First-principles data

Calculations on the (101) surface plane of tetragonal SnCa4P (space group P4/mmm, tetragonal) (slab thickness = 12.3 Å) with r²SCAN+SOC yield a calculated bandgap energy of 0.00 eV.

Calculations on tetragonal Ni6SiS2 (space group I4mm, tetragonal) with r²SCAN+rVV10 yield a near-Fermi-level density of states (DOS, window half-width ≈ 0.4 eV) of 0.609 states/eV per atom.

With HSE06, we obtain for monoclinic Mg3CaBa4Ge4 (space group Pm, monoclinic) a calculated bandgap energy of 0.42 eV.

With r²SCAN, we obtain for SrCa3Ge2 (space group Pmc21) an electron effective mass of 0.26 m_e.